{"formula": "TlScK2F6", "sg": "R3, no. 146", "xc": "PET-MAD-S 1.6+D3(BJ) (machine-learned potential)", "enthalpy of formation [eV/atom]": -3.38}